Simulation summary

At the PET-MAD-S 1.6 (machine-learned potential) level, MgLi2Cl2Br2 (space group Cmmm) shows a lowest optical phonon at the zone centre (negative if imaginary) of 76.66 cm⁻¹.